DFT results

Formula, Space group, Theory, Shortest interatomic distance involving Ta [Å]
YTaO4, "C2/m, monoclinic", DFT (PBE), 1.845